* N2O3Sc4 (C2/m): PET-OMat-S+D3(BJ) (machine-learned potential) shear modulus (Hill average) 84.19 GPa, Young's modulus (Hill average) 212.5 GPa, Poisson's ratio (Hill average) 0.262, longitudinal speed of sound in a polycrystal 8.270 km/s, transverse speed of sound in a polycrystal 4.694 km/s, elastic Debye temperature 672.1 K
* MgCu2SnTe4 (I-42m): r²SCAN (remark: without LO-TO splitting) top optical phonon 268 cm-1